First-principles data

compound & symmetry & theory & V/N [Å³/atom] \\
\hline
monoclinic Zr$_3$Bi & P2$_1$/m, No. 11 & r2SCAN meta-GGA & 24.1 \\
tetragonal Cs$_3$Cr$_2$Cl$_7$ & I4/mmm, No. 139 & r2SCAN+U+rVV10 & 28.2 \\